Relaxed structures from a DFT study of C on N's site beside a vacancy of N in free-standing monolayer h-BN

They can include metastable forms and reference structures, such as a clean host or a free molecule. Learned potentials proposed many of the starting structures, and made any amorphous part.

A slab (B81CN79, charge +1, net moment 1 μB), relaxed in HSE06:
161
Lattice="22.4557 0 0 -11.2278 19.4472 0 0 0 16" pbc="T T F"
B 2.492 0.003 8.015
B 4.992 0.003 8.001
B 7.485 0.001 7.993
B 9.979 0.001 7.991
B 12.471 0 7.996
B 14.963 0 8.005
B 19.96 0.004 8.022
N 4.999 1.448 8.008
N 7.488 1.444 8.001
N 9.98 1.442 8
N 12.473 1.442 8.004
N 14.964 1.443 8.011
N 17.449 1.445 8.018
C -0.035 1.51 8.034
N 2.515 1.459 8.021
N 19.937 1.492 8.025
B 1.305 2.193 8.028
B 3.767 2.171 8.015
B 6.249 2.167 8.007
B 8.736 2.164 8.003
B 11.226 2.163 8.004
B 13.714 2.163 8.009
B 16.198 2.165 8.015
B 18.665 2.164 8.021
B 21.114 2.254 8.029
N 1.24 3.629 8.024
N 3.743 3.614 8.017
N 6.24 3.608 8.012
N 8.735 3.605 8.009
N 11.229 3.604 8.01
N 13.725 3.604 8.013
N 16.224 3.604 8.016
N 18.734 3.6 8.02
B 0.03 4.344 8.021
B 5.002 4.333 8.014
B 7.492 4.328 8.011
B 9.983 4.325 8.011
B 12.475 4.325 8.012
B 14.968 4.325 8.014
B 17.463 4.328 8.017
B 19.975 4.291 8.019
B 2.516 4.351 8.018
N -2.47 5.711 8.013
N -0.016 5.74 8.013
N 2.499 5.775 8.013
N 4.994 5.77 8.012
N 7.489 5.767 8.012
N 9.983 5.765 8.012
N 12.478 5.764 8.012
N 14.974 5.762 8.011
N 17.473 5.756 8.012
B -1.252 6.485 8.007
B 1.258 6.486 8.008
B 3.757 6.497 8.009
B 6.247 6.491 8.01
B 8.738 6.487 8.011
B 11.229 6.486 8.011
B 13.722 6.485 8.009
B 16.215 6.483 8.008
B 18.716 6.463 8.007
N -3.733 7.899 7.997
N -1.248 7.907 7.997
N 1.244 7.914 7.999
N 3.745 7.929 8.003
N 6.241 7.928 8.007
N 8.736 7.926 8.009
N 11.23 7.925 8.007
N 13.726 7.922 8.004
N 16.222 7.917 8
B -2.498 8.638 7.991
B 0.001 8.642 7.992
B 2.499 8.646 7.996
B 7.49 8.648 8.006
B 9.983 8.646 8.006
B 12.476 8.644 8.003
B 14.97 8.642 7.998
B 17.468 8.634 7.993
B 4.997 8.651 8.002
N -4.986 10.072 7.983
N -2.495 10.071 7.98
N -0.001 10.074 7.982
N 2.494 10.08 7.988
N 4.991 10.087 7.996
N 7.487 10.086 8.002
N 9.982 10.085 8.003
N 12.477 10.084 7.998
N 14.973 10.08 7.99
B -6.236 10.799 7.983
B -3.744 10.799 7.977
B -1.249 10.8 7.976
B 1.248 10.803 7.981
B 3.744 10.806 7.989
B 6.24 10.807 7.997
B 8.735 10.805 8.001
B 11.229 10.804 7.999
B 13.724 10.803 7.992
N -6.237 12.239 7.978
N -3.743 12.237 7.97
N -1.249 12.237 7.969
N 1.246 12.24 7.974
N 3.742 12.244 7.984
N 6.237 12.246 7.994
N 8.733 12.245 8
N 11.228 12.244 7.997
N 13.724 12.243 7.988
B -7.485 12.961 7.982
B -4.991 12.961 7.972
B -2.497 12.961 7.967
B -0.002 12.962 7.97
B 2.494 12.964 7.978
B 4.99 12.965 7.99
B 7.485 12.963 7.998
B 9.98 12.962 7.999
B 12.476 12.962 7.993
N -7.486 14.403 7.983
N -4.992 14.403 7.971
N -2.497 14.401 7.966
N -0.002 14.402 7.969
N 2.493 14.404 7.978
N 4.989 14.407 7.99
N 7.482 14.405 8
N 9.978 14.405 8.002
N 12.474 14.404 7.995
B -6.239 15.124 7.979
B -3.745 15.123 7.97
B -1.25 15.123 7.968
B 1.245 15.124 7.975
B 3.74 15.124 7.986
B 6.236 15.125 7.998
B 8.728 15.118 8.004
B 11.226 15.119 8.002
B 13.722 15.121 7.992
N -8.736 16.566 7.998
N -6.242 16.568 7.984
N -3.746 16.566 7.975
N -1.25 16.564 7.973
N 1.246 16.565 7.979
N 3.741 16.567 7.991
N 6.238 16.571 8.003
N 8.725 16.562 8.01
N 11.222 16.565 8.008
B -7.488 17.285 7.995
B -4.992 17.286 7.983
B -2.497 17.286 7.977
B -0.003 17.285 7.98
B 2.491 17.285 7.989
B 4.986 17.284 8
B 7.483 17.286 8.01
B 9.97 17.269 8.013
B 12.473 17.278 8.008
N -9.991 18.727 8.018
N -7.494 18.734 8.004
N -4.994 18.73 7.991
N -2.498 18.727 7.986
N -0.002 18.727 7.988
N 2.493 18.728 7.996
N 4.988 18.729 8.007
N 7.488 18.743 8.016
N 9.964 18.717 8.022
B 6.227 19.445 8.014
B 11.207 19.416 8.026

A slab (B81CN79), relaxed in HSE06:
161
Lattice="22.4557 0 0 -11.2278 19.4472 0 0 0 16" pbc="T T F"
B 2.482 0.01 8
B 4.984 0.005 8.01
B 7.482 0.003 8.014
B 9.978 0.002 8.016
B 12.472 0.001 8.016
B 14.966 -0.001 8.014
B 22.435 -0.001 7.988
N 4.995 1.448 8.009
N 7.486 1.445 8.012
N 9.981 1.443 8.013
N 12.475 1.443 8.013
N 14.968 1.442 8.011
N 17.451 1.44 8.006
N 19.914 1.449 7.994
C -0.022 1.495 7.979
N 2.512 1.458 8
B 21.158 2.118 7.987
B 1.267 2.184 7.992
B 3.748 2.169 8.005
B 6.239 2.166 8.01
B 8.733 2.164 8.011
B 11.228 2.163 8.011
B 13.722 2.162 8.011
B 16.213 2.161 8.008
B 18.69 2.153 8
N 1.216 3.644 8.001
N 3.731 3.616 8.007
N 6.234 3.608 8.009
N 8.734 3.605 8.009
N 11.233 3.604 8.009
N 13.734 3.603 8.008
N 16.243 3.603 8.006
N 18.774 3.601 8.001
B -2.418 4.295 7.999
B -0.022 4.335 8
B 2.482 4.344 8.006
B 4.983 4.328 8.009
B 7.484 4.325 8.009
B 9.983 4.323 8.008
B 12.483 4.322 8.008
B 14.986 4.32 8.006
B 17.499 4.319 8.003
N -2.466 5.728 8
N -0.016 5.754 8.003
N 2.492 5.779 8.008
N 4.989 5.77 8.009
N 7.486 5.766 8.009
N 9.984 5.764 8.008
N 12.483 5.762 8.007
N 14.983 5.76 8.005
N 17.485 5.754 8.003
B -3.727 6.464 8.002
B -1.246 6.493 8.002
B 1.249 6.485 8.006
B 3.746 6.493 8.009
B 6.239 6.486 8.01
B 8.735 6.484 8.009
B 11.233 6.482 8.008
B 13.731 6.481 8.006
B 16.229 6.478 8.004
N -3.731 7.906 8.004
N -1.246 7.921 8.005
N 1.244 7.922 8.008
N 3.743 7.93 8.011
N 6.239 7.926 8.011
N 8.736 7.924 8.01
N 11.233 7.922 8.009
N 13.73 7.92 8.008
N 16.227 7.916 8.006
B -4.982 8.634 8.007
B -2.494 8.642 8.006
B 0.002 8.647 8.008
B 2.495 8.646 8.011
B 4.993 8.648 8.012
B 7.488 8.645 8.012
B 9.984 8.643 8.011
B 12.48 8.642 8.01
B 14.977 8.64 8.008
N -4.985 10.075 8.01
N -2.494 10.08 8.01
N -0.001 10.083 8.012
N 2.493 10.084 8.014
N 4.99 10.086 8.015
N 7.486 10.084 8.014
N 9.983 10.083 8.013
N 12.479 10.082 8.012
N 14.975 10.079 8.011
B -6.234 10.8 8.013
B -3.742 10.802 8.012
B -1.248 10.804 8.013
B 1.247 10.806 8.015
B 3.742 10.805 8.016
B 6.239 10.805 8.016
B 8.734 10.804 8.015
B 11.23 10.804 8.014
B 13.726 10.803 8.013
N -6.236 12.24 8.015
N -3.743 12.242 8.016
N -1.249 12.243 8.017
N 1.245 12.244 8.018
N 3.74 12.244 8.019
N 6.235 12.243 8.018
N 8.732 12.243 8.017
N 11.229 12.243 8.015
N 13.725 12.242 8.015
B -7.484 12.964 8.016
B -4.991 12.965 8.017
B -2.497 12.965 8.018
B -0.002 12.965 8.019
B 2.493 12.965 8.02
B 4.988 12.964 8.02
B 7.484 12.962 8.018
B 9.98 12.964 8.016
B 12.476 12.965 8.015
N -7.485 14.403 8.016
N -4.991 14.405 8.018
N -2.497 14.405 8.02
N -0.003 14.405 8.021
N 2.491 14.404 8.021
N 4.985 14.403 8.02
N 7.48 14.4 8.018
N 9.977 14.402 8.014
N 12.475 14.403 8.014
B -8.734 15.127 8.013
B -6.24 15.128 8.017
B -3.746 15.127 8.019
B -1.251 15.126 8.02
B 1.244 15.126 8.021
B 3.739 15.124 8.021
B 6.233 15.122 8.018
B 8.728 15.12 8.014
B 11.226 15.127 8.011
N -8.734 16.564 8.009
N -6.24 16.568 8.015
N -3.745 16.567 8.018
N -1.251 16.567 8.02
N 1.243 16.566 8.021
N 3.736 16.564 8.02
N 6.229 16.562 8.016
N 8.721 16.557 8.01
N 11.222 16.563 8.005
B -9.983 17.29 8.004
B -7.49 17.292 8.01
B -4.994 17.289 8.016
B -2.499 17.288 8.019
B -0.004 17.287 8.02
B 2.491 17.286 8.02
B 4.984 17.283 8.017
B 7.478 17.281 8.01
B 9.969 17.279 8.003
N -9.985 18.722 7.996
N -7.49 18.733 8.007
N -4.993 18.73 8.014
N -2.497 18.729 8.017
N -0.003 18.728 8.018
N 2.491 18.727 8.017
N 4.982 18.724 8.014
N 7.471 18.723 8.005
N 9.957 18.711 7.994
B 6.23 19.441 8.008
B 8.725 19.437 7.997

A slab (B81CN79, charge -1, net moment 1 μB), relaxed in r2SCAN+rVV10:
161
Lattice="22.4948 0 0 -11.2474 19.4811 0 0 0 16" pbc="T T F"
B 0.013 4.339 7.625
N 1.256 3.646 7.78
B 2.498 4.347 7.826
N 0.003 5.766 7.848
N 2.512 5.793 7.817
N 14.977 1.436 7.931
N 17.457 1.429 7.95
B 13.738 2.161 7.947
B 16.229 2.157 7.934
N 3.754 3.623 7.901
N 6.252 3.615 7.945
B 4.996 4.335 7.909
N 5.008 5.784 7.891
B 1.254 6.489 7.883
B 3.756 6.504 7.876
B 6.253 6.5 7.934
N 3.757 7.948 7.931
B 7.488 0.002 8.047
B 9.988 -0.002 8.009
N 7.496 1.446 8.004
N 9.992 1.442 7.986
N 12.486 1.44 7.958
N 5 1.452 8.017
B 18.703 2.147 8.009
B 3.739 2.175 7.99
B 6.243 2.169 7.985
B 8.743 2.166 7.985
B 11.241 2.164 7.971
N 8.75 3.611 7.97
N 11.249 3.608 7.975
N 13.749 3.605 7.966
N 16.253 3.6 7.955
N 18.765 3.583 7.981
B 7.498 4.333 7.954
B 10 4.331 7.979
B 12.503 4.328 7.986
B 15.009 4.321 7.987
B 17.527 4.307 8.001
N 7.506 5.779 7.953
N 10.005 5.776 7.995
N 12.506 5.772 8.021
N 15.011 5.765 8.047
B 8.754 6.499 7.987
B 11.257 6.496 8.027
N 1.254 7.935 7.979
N 6.257 7.946 7.961
N 8.757 7.944 8.014
B 2.501 8.657 7.977
B 5.004 8.665 7.966
B 7.505 8.666 8.005
N 2.501 10.102 8.024
N 5.004 10.109 8.009
N 7.505 10.11 8.042
B 3.75 10.824 8.026
B 6.253 10.83 8.038
N 3.748 12.267 8.046
N 2.491 14.426 8.049
B 3.742 15.149 8.039
N 1.238 16.589 8.026
N 3.736 16.589 8.015
B -0.011 17.312 8.031
B 2.488 17.311 8.001
B 4.988 17.313 8.017
N -2.508 18.758 8.045
N -0.011 18.755 8.001
N 2.484 18.753 7.969
N 4.979 18.751 7.979
B 1.239 19.477 7.973
B 3.736 19.475 7.954
B 6.232 19.475 7.999
B 4.984 0.011 8.096
N 2.503 1.475 8.081
N 19.939 1.48 8.134
B 1.234 2.22 8.092
N 17.522 5.746 8.106
B -1.235 6.452 8.065
B 13.763 6.488 8.06
B 16.274 6.473 8.107
N -1.24 7.908 8.122
N 11.257 7.94 8.065
N 13.76 7.933 8.112
B 0.001 8.64 8.064
B 10.007 8.664 8.059
B 12.51 8.659 8.11
N 0.001 10.089 8.096
N 10.005 10.108 8.097
B -1.249 10.807 8.147
B 1.247 10.815 8.066
B 8.754 10.833 8.086
B 11.255 10.832 8.143
N -1.252 12.255 8.143
N 1.246 12.26 8.077
N 6.25 12.272 8.064
N 8.751 12.275 8.118
B -0.005 12.979 8.103
B 2.495 12.983 8.057
B 4.998 12.991 8.055
B 7.5 12.998 8.099
N -2.505 14.423 8.145
N -0.008 14.423 8.087
N 4.994 14.432 8.056
N 7.495 14.438 8.112
B -1.257 15.146 8.102
B 1.241 15.146 8.053
B 6.245 15.16 8.077
N -3.756 16.594 8.13
N -1.259 16.59 8.071
N 6.238 16.599 8.063
B -5.009 17.322 8.141
B -2.509 17.315 8.082
B 7.491 17.334 8.106
N -5.006 18.764 8.095
N 7.481 18.771 8.081
B 2.473 0.039 8.191
B 19.985 0.039 8.164
B -2.382 4.156 8.167
N -2.436 5.664 8.198
B -3.692 6.415 8.177
N -3.72 7.884 8.201
N 16.264 7.918 8.165
B -4.97 8.621 8.197
B -2.484 8.626 8.183
B 15.015 8.647 8.158
N -4.985 10.076 8.215
N -2.493 10.079 8.191
N 12.506 10.104 8.151
N 15.007 10.093 8.193
B -6.235 10.809 8.213
B -3.74 10.804 8.207
B 13.757 10.824 8.188
N -6.244 12.258 8.224
N -3.748 12.253 8.201
N 11.251 12.275 8.179
N 13.751 12.269 8.216
B -7.495 12.992 8.227
B -4.997 12.982 8.21
B -2.502 12.978 8.166
B 10.001 13.004 8.165
B 12.5 13.002 8.213
N -7.502 14.437 8.234
N -5.002 14.428 8.198
N 9.996 14.445 8.194
N 12.494 14.445 8.24
B -3.755 15.15 8.16
B -8.754 15.175 8.244
B -6.254 15.16 8.211
B 8.744 15.171 8.16
B 11.243 15.181 8.236
N -8.759 16.617 8.25
N -6.256 16.603 8.192
N 8.736 16.608 8.171
B -7.511 17.339 8.21
B 9.983 17.353 8.24
N -7.51 18.778 8.173
B -0.047 0.095 8.333
B 21.123 2.351 8.294
N 11.236 16.619 8.268
B -10.014 17.367 8.271
N -10.022 18.802 8.282
N 9.968 18.783 8.271
C -0.074 1.601 8.375

A slab (B81CN79, charge -2), relaxed in r2SCAN+rVV10:
161
Lattice="22.4948 0 0 -11.2474 19.4811 0 0 0 16" pbc="T T F"
B -0.193 4.337 7.503
B 14.999 -0.001 7.639
N 12.495 1.443 7.625
N 14.998 1.439 7.577
N 17.49 1.43 7.641
B 13.758 2.163 7.602
B 16.268 2.16 7.586
N 1.136 3.639 7.59
N 3.693 3.618 7.646
N 13.774 3.606 7.632
N 16.305 3.601 7.612
N 18.866 3.58 7.618
B 2.395 4.327 7.592
B 4.943 4.325 7.629
N 2.468 5.784 7.592
N 4.978 5.776 7.605
B 3.714 6.489 7.629
B 9.984 0.003 7.743
B 12.492 0 7.666
N 7.48 1.448 7.745
N 9.988 1.446 7.689
B 6.214 2.168 7.729
B 8.731 2.166 7.696
B 11.246 2.164 7.652
N 6.22 3.612 7.656
N 8.738 3.61 7.664
N 11.254 3.609 7.655
B 7.474 4.327 7.655
B 9.997 4.327 7.673
B 12.522 4.324 7.675
B 15.057 4.315 7.673
B 17.627 4.294 7.694
N 7.49 5.774 7.657
N 10.004 5.772 7.706
N 12.519 5.768 7.747
B 6.228 6.49 7.65
B 8.745 6.49 7.707
N 3.738 7.941 7.715
N 6.244 7.939 7.7
B 4.986 8.656 7.737
B 2.493 17.318 7.743
N -0.011 18.761 7.728
N 2.491 18.757 7.666
N 4.991 18.754 7.709
B 7.475 0.007 7.83
B 17.5 0.003 7.762
N 4.97 1.454 7.803
B 3.69 2.174 7.788
B 18.75 2.163 7.768
N -0.024 5.781 7.809
N 15.039 5.759 7.794
B 1.215 6.482 7.767
B 11.264 6.487 7.766
B 13.787 6.477 7.827
N 8.752 7.936 7.763
N 11.261 7.932 7.848
B 2.484 8.653 7.827
B 7.495 8.656 7.763
B 10.007 8.654 7.845
N 4.996 10.103 7.805
N 7.501 10.102 7.831
B 6.246 10.824 7.838
B 3.744 15.155 7.839
N 1.239 16.596 7.796
N 3.74 16.594 7.781
B -0.011 17.319 7.801
B 4.996 17.32 7.789
N -2.514 18.765 7.823
B 4.964 0.018 7.938
N 17.561 5.735 7.924
B 16.316 6.453 7.931
N 1.243 7.94 7.888
N 13.771 7.923 7.943
B 12.519 8.647 7.942
N 2.495 10.105 7.885
N 10.005 10.099 7.924
B 3.742 10.822 7.855
B 8.752 10.825 7.91
N 3.745 12.269 7.878
N 6.248 12.268 7.884
B 2.493 12.989 7.901
B 4.996 12.991 7.877
B 7.498 12.994 7.944
N -0.008 14.435 7.944
N 2.492 14.433 7.866
N 4.994 14.433 7.872
B 1.241 15.155 7.868
B 6.246 15.161 7.91
N -1.261 16.599 7.889
N 6.241 16.598 7.885
B -2.514 17.323 7.905
N -5.018 18.77 7.929
N 7.486 18.769 7.948
N 2.461 1.481 7.958
B 1.166 2.238 8.035
B -2.154 4.111 7.965
B -0.001 8.65 8.04
N 12.509 10.093 8.031
B 1.245 10.822 7.969
B 11.257 10.822 8.017
N 1.245 12.271 7.959
N 8.75 12.268 7.975
B -0.006 12.989 8
N 7.495 14.435 7.975
B -1.259 15.156 7.965
N -3.761 16.603 8.004
B -5.018 17.331 8.02
B 7.493 17.338 7.982
B 19.983 0.048 8.143
B 2.45 0.052 8.124
N 19.934 1.476 8.132
B -3.65 6.392 8.142
B -1.238 6.472 8.095
N 16.28 7.906 8.073
B 15.032 8.632 8.052
N 0.002 10.106 8.057
N 15.013 10.084 8.131
B -1.248 10.818 8.129
B 13.762 10.814 8.114
N -1.252 12.269 8.091
N 11.25 12.266 8.092
B -2.502 12.988 8.117
B 9.999 12.998 8.067
N -2.506 14.435 8.058
N 9.993 14.438 8.131
B -3.759 15.16 8.075
B 8.743 15.171 8.073
N -6.262 16.61 8.119
N 8.734 16.605 8.109
B -7.521 17.348 8.15
N -7.524 18.786 8.079
N -2.408 5.671 8.228
N -3.708 7.884 8.215
N -1.235 7.936 8.163
B -4.954 8.61 8.172
B -2.48 8.635 8.217
N -4.981 10.075 8.21
N -2.491 10.096 8.212
B -6.23 10.803 8.187
B -3.739 10.81 8.212
N -6.244 12.258 8.204
N -3.748 12.264 8.185
N 13.751 12.262 8.17
B -7.495 12.99 8.198
B -4.998 12.987 8.185
B 12.499 12.997 8.162
N -7.504 14.438 8.206
N -5.005 14.436 8.151
N 12.492 14.44 8.215
B -8.758 15.178 8.222
B -6.258 15.167 8.163
B 11.239 15.181 8.212
N -8.764 16.619 8.229
B 9.977 17.361 8.244
N 11.231 16.616 8.278
B -10.022 17.375 8.276
N -10.03 18.805 8.294
N 9.958 18.782 8.324
B -0.056 0.115 8.408
B 21.086 2.384 8.449
C -0.089 1.611 8.497

A slab (B81CN79, charge -2, net moment 2 μB), relaxed in r2SCAN+rVV10:
161
Lattice="22.4948 0 0 -11.2474 19.4811 0 0 0 16" pbc="T T F"
B 0.01 4.34 7.622
N 1.254 3.646 7.772
B 2.496 4.348 7.812
N 0.001 5.767 7.846
N 2.51 5.794 7.803
N 12.485 1.441 7.944
N 14.976 1.437 7.923
N 17.456 1.43 7.949
B 13.736 2.162 7.936
B 16.228 2.158 7.93
N 3.752 3.624 7.883
N 6.25 3.615 7.919
N 8.749 3.612 7.945
B 4.995 4.336 7.886
B 7.497 4.334 7.929
N 5.006 5.784 7.869
N 7.504 5.78 7.929
B 1.252 6.491 7.875
B 3.754 6.505 7.859
B 6.253 6.502 7.912
N 3.755 7.949 7.916
N 6.256 7.947 7.942
B 3.734 19.476 7.948
B 7.487 0.003 8.028
B 9.987 -0.001 7.992
N 7.494 1.446 7.981
N 9.991 1.443 7.965
N 4.998 1.453 7.998
B 18.701 2.148 8.01
B 3.738 2.176 7.974
B 6.242 2.17 7.962
B 8.742 2.167 7.962
B 11.24 2.165 7.953
N 11.247 3.609 7.956
N 13.748 3.606 7.955
N 16.252 3.601 7.951
N 18.764 3.584 7.982
B 9.999 4.332 7.957
B 12.501 4.329 7.972
B 15.008 4.322 7.98
B 17.526 4.308 8.001
N 10.004 5.777 7.975
N 12.505 5.773 8.008
N 15.01 5.766 8.041
B 8.753 6.5 7.966
B 11.255 6.497 8.012
N 1.253 7.936 7.974
N 8.755 7.945 7.997
B 2.5 8.658 7.968
B 5.003 8.667 7.951
B 7.504 8.667 7.989
B 10.005 8.665 8.046
N 2.499 10.102 8.018
N 5.002 10.109 7.998
N 7.504 10.11 8.031
B 3.748 10.825 8.019
B 6.252 10.831 8.029
N 3.746 12.268 8.043
N 2.49 14.426 8.047
B 1.24 15.147 8.05
B 3.74 15.15 8.038
N 1.237 16.589 8.02
N 3.735 16.59 8.013
B -0.012 17.313 8.022
B 2.487 17.312 7.996
B 4.986 17.314 8.017
N -2.509 18.759 8.029
N -0.012 18.756 7.988
N 2.483 18.754 7.961
N 4.978 18.752 7.977
B 1.237 19.478 7.961
B 6.231 19.475 7.999
B 4.983 0.012 8.081
N 2.501 1.476 8.072
N 19.938 1.481 8.137
B 1.233 2.221 8.088
N 17.52 5.747 8.107
B -1.237 6.453 8.066
B 13.761 6.489 8.052
B 16.272 6.474 8.106
N -1.241 7.909 8.124
N 11.256 7.941 8.053
N 13.758 7.934 8.107
B 0 8.641 8.063
B 12.508 8.66 8.103
N -0.001 10.09 8.097
N 10.004 10.109 8.089
N 12.504 10.104 8.147
B -1.25 10.808 8.149
B 1.246 10.816 8.064
B 8.753 10.833 8.079
B 11.254 10.832 8.139
N -1.253 12.255 8.144
N 1.245 12.26 8.076
N 6.249 12.273 8.06
N 8.75 12.276 8.115
B -0.006 12.98 8.103
B 2.493 12.984 8.055
B 4.996 12.991 8.052
B 7.499 12.998 8.097
N -2.506 14.424 8.143
N -0.009 14.424 8.084
N 4.993 14.433 8.055
N 7.494 14.439 8.114
B -1.259 15.147 8.097
B 6.243 15.16 8.078
N -3.758 16.594 8.121
N -1.26 16.591 8.063
N 6.237 16.6 8.065
B -5.01 17.323 8.131
B -2.51 17.315 8.071
B 7.489 17.334 8.109
N -5.008 18.765 8.08
N 7.48 18.772 8.084
B 2.472 0.039 8.185
B 19.984 0.04 8.168
B -2.383 4.157 8.169
N -2.438 5.664 8.202
B -3.694 6.416 8.18
N -3.721 7.885 8.206
N 16.263 7.919 8.166
B -4.972 8.622 8.201
B -2.486 8.627 8.187
B 15.013 8.648 8.157
N -4.986 10.076 8.219
N -2.494 10.08 8.196
N 15.006 10.094 8.195
B -6.236 10.809 8.216
B -3.742 10.805 8.211
B 13.755 10.824 8.188
N -6.246 12.258 8.226
N -3.749 12.254 8.203
N 11.25 12.276 8.178
N 13.749 12.27 8.217
B -7.496 12.992 8.229
B -4.999 12.983 8.212
B -2.503 12.979 8.167
B 9.999 13.004 8.164
B 12.498 13.002 8.214
N -7.503 14.438 8.234
N -5.004 14.429 8.197
N 9.994 14.445 8.197
N 12.493 14.445 8.242
B -8.755 15.176 8.245
B -6.255 15.16 8.209
B -3.756 15.151 8.156
B 8.743 15.171 8.163
B 11.242 15.181 8.239
N -8.76 16.618 8.249
N -6.258 16.604 8.186
N 8.735 16.609 8.176
B -7.512 17.34 8.204
B 9.982 17.354 8.244
N -7.511 18.779 8.164
B -0.048 0.096 8.336
B 21.122 2.352 8.298
N 11.235 16.62 8.271
B -10.015 17.368 8.272
N -10.023 18.803 8.282
N 9.967 18.784 8.277
C -0.075 1.603 8.378

A slab (B81CN79, charge +2), relaxed in HSE06:
161
Lattice="22.4557 0 0 -11.2278 19.4472 0 0 0 16" pbc="T T F"
N 9.983 1.437 7.513
N 12.471 1.435 7.536
B 8.743 2.16 7.544
B 11.225 2.158 7.512
N 8.747 3.601 7.516
N 11.232 3.6 7.508
B 9.989 4.325 7.495
N 7.505 5.767 7.522
N 9.992 5.765 7.484
B 8.75 6.491 7.484
B 11.231 6.489 7.523
N 6.256 7.931 7.516
N 8.746 7.928 7.471
N 11.236 7.927 7.534
B 5.02 8.659 7.549
B 7.505 8.652 7.475
B 9.99 8.651 7.502
N 5.002 10.089 7.498
N 7.497 10.088 7.466
N 9.989 10.088 7.522
B 3.759 10.811 7.524
B 6.253 10.808 7.471
B 8.744 10.808 7.502
N 3.744 12.241 7.487
N 6.243 12.243 7.474
N 8.739 12.246 7.539
B 2.497 12.961 7.51
B 4.995 12.959 7.479
B 7.491 12.959 7.525
N 2.49 14.396 7.49
N 4.986 14.394 7.499
B 1.242 15.117 7.51
B 3.737 15.111 7.5
N 1.24 16.556 7.501
N 3.732 16.552 7.532
B -0.007 17.278 7.519
B 2.484 17.272 7.522
N -0.005 18.72 7.509
N 2.485 18.716 7.549
B -1.251 19.442 7.53
B 1.237 19.438 7.525
N 7.497 1.439 7.622
B 13.704 2.154 7.612
N 13.715 3.598 7.631
B 7.514 4.328 7.56
B 12.467 4.324 7.563
N 12.478 5.764 7.572
B 6.272 6.496 7.568
B 12.474 8.651 7.605
N 2.506 10.09 7.608
N 12.478 10.087 7.629
B 1.259 10.812 7.638
B 11.231 10.809 7.593
N 1.247 12.239 7.571
N 11.231 12.247 7.64
B -0.001 12.964 7.598
B 9.984 12.963 7.622
N -0.005 14.397 7.554
N 7.484 14.397 7.584
B -1.252 15.121 7.586
B 6.232 15.103 7.569
N 6.221 16.542 7.647
N -1.253 16.559 7.559
B -2.499 17.281 7.604
B 4.973 17.258 7.622
N -2.497 18.722 7.583
B -3.738 19.442 7.647
B 3.72 19.426 7.642
N 14.953 1.428 7.687
B 6.267 2.161 7.71
N 6.27 3.605 7.667
B 14.934 4.324 7.743
N 5.024 5.775 7.695
N 14.963 5.762 7.748
B 13.71 6.49 7.656
N 3.767 7.938 7.66
N 13.723 7.926 7.665
B 2.534 8.671 7.7
B 14.956 8.654 7.739
N 0.006 10.084 7.743
N 14.968 10.087 7.741
B -1.245 10.814 7.748
B 13.718 10.811 7.698
N -1.249 12.239 7.675
N 13.722 12.248 7.729
B -2.498 12.966 7.693
B 12.474 12.967 7.716
N -4.993 14.405 7.746
N -2.499 14.4 7.653
N 9.981 14.402 7.701
B -3.746 15.124 7.692
B 8.729 15.106 7.692
N -3.746 16.563 7.675
B -4.99 17.282 7.742
N -4.987 18.725 7.742
N 4.967 18.704 7.702
B 16.173 2.134 7.835
B 5.056 4.337 7.77
B 3.807 6.516 7.767
B 16.182 6.498 7.842
N 1.272 7.948 7.849
N 16.212 7.926 7.819
N -4.995 10.088 7.816
N -2.494 10.083 7.822
B -3.75 10.815 7.798
B 16.207 10.815 7.777
N -6.241 12.247 7.771
N -3.745 12.242 7.751
B -4.996 12.969 7.758
B 14.965 12.97 7.767
N -7.489 14.409 7.798
N 12.474 14.407 7.783
B -6.241 15.126 7.785
B 11.226 15.118 7.798
B 13.719 15.127 7.83
N 8.72 16.545 7.81
N -6.24 16.567 7.807
B 7.461 17.235 7.791
N 5.021 1.442 7.851
N 16.186 3.587 7.866
N -3.748 7.938 7.945
B -2.499 8.669 7.915
B 0.021 8.672 7.857
B 17.441 8.666 7.859
N -8.737 16.57 7.907
N 11.223 16.56 7.919
B -7.484 17.283 7.89
N -7.48 18.729 7.949
N 7.437 18.675 7.933
B -6.224 19.441 7.851
B 6.195 19.396 7.868
N 17.42 1.408 7.961
B 3.807 2.157 8.01
N 3.817 3.613 7.973
B 17.368 4.326 8
N 2.553 5.796 7.973
N 17.449 5.761 7.973
B 18.651 6.539 8.029
B 1.343 6.556 8.002
N -1.237 7.93 7.972
B 9.966 17.247 7.952
B 12.472 17.28 7.985
B 2.649 4.369 8.111
B -1.228 6.539 8.123
N -9.983 18.729 8.128
N 9.947 18.686 8.14
B 8.671 19.33 8.138
B -8.717 19.437 8.099
N 2.562 1.447 8.188
B 18.633 2.075 8.169
N 18.659 3.549 8.179
B 19.54 4.535 8.207
N -2.483 5.794 8.172
N 0.026 5.815 8.206
N 19.845 1.355 8.337
B 11.208 19.405 8.266
B 1.36 2.151 8.401
N 1.397 3.626 8.401
B 0.481 4.57 8.36
C 0.043 1.505 8.534
B 21.147 1.696 8.496
